Calculated properties

Crystal	Space group	Theory	Heat of formation [eV atom⁻¹]
BaAl2As2O7	R32, no. 155	r2SCAN	-2.54
ErMg3Ni8	R3m, no. 160	r2SCAN	-0.26